{"compound": "Ta3Mo5C4N4", "space_group": "Cm", "system": "C-site B (B_C) (site 3 of 3), site fraction 1/8", "method": "MS-PBEl", "remark": "doubtful: it includes the strain energy of another functional's geometry", "energy of substitution [eV]": 0.48}
{"compound": "MgPb6S7", "space_group": "P-1", "system": "S-site Te (Te_S) (site 4 of 4), site fraction 1/14", "method": "AM05", "remark": "doubtful: it includes the strain energy of another functional's geometry", "energy of substitution [eV]": 0.70}
{"compound": "In3GaP2As2", "space_group": "R3m", "system": "P-site Se (Se_P) (site 1 of 4), site fraction 1/12", "method": "r2SCAN+D3(BJ)-ATM", "energy of substitution [eV]": 0.23}
{"compound": "SrPtAu11", "space_group": "P-1", "system": "Au-site Cu (Cu_Au) (next to 11 Au, 1 Pt and 1 Sr), site fraction 1/22", "method": "PET-OMat-S (machine-learned potential)", "energy of substitution [eV]": 0.15}
{"compound": "DyNi4Cd", "space_group": "F-43m", "system": "Cd-site In (In_Cd), site fraction 1/4", "method": "PET-OMat-S (machine-learned potential)", "remark": "not the ground state", "energy of substitution [eV]": -0.28}
{"compound": "Ca2PtAu", "space_group": "Fm-3m", "system": "Y substituting for Ca, 1 in 16", "method": "r2SCAN+SOC", "remark": "doubtful: it includes the strain energy of another functional's geometry", "energy of substitution [eV]": -0.56}
{"compound": "Ca4PdO6", "space_group": "R-3c", "system": "Ca-site Mg (Mg_Ca) (6-fold site), site fraction 1/16", "method": "SevenNet-l3i5 (machine-learned potential)", "energy of substitution [eV]": 0.63}
{"compound": "Ba2TiO4", "space_group": "P21/c", "system": "Gd substituting for Ti, 1 in 4", "method": "HSE06", "remark": "doubtful: the cell isn't fully relaxed", "energy of substitution [eV]": 4.18}
{"compound": "Pt", "space_group": "I4/mmm", "system": "Au substitutional (Au_Pt), site fraction 1/32", "method": "GGA-PBEsol", "energy of substitution [eV]": 0.39}
{"compound": "Co5Ni3Si4", "space_group": "Pm", "system": "Si-site Ge (Ge_Si) (site 4 of 4), site fraction 1/8", "method": "GGA-PBEsol", "energy of substitution [eV]": 0.97}
{"compound": "ScGeO", "space_group": "P4/nmm", "system": "O-site Se (Se_O), site fraction 1/8", "method": "MACE-MPA-0 (machine-learned potential)", "energy of substitution [eV]": 6.27}
{"compound": "LaNi6Cu6", "space_group": "C2/m", "system": "Ni-site Co (Co_Ni) (12-fold site), site fraction 1/12", "method": "AM05", "remark": "doubtful: it includes the strain energy of another functional's geometry", "energy of substitution [eV]": 0.63}